Simulation summary

* HfTa5N6 (#187): DFT-r2SCAN cell volume per atom 10.8 A^3/atom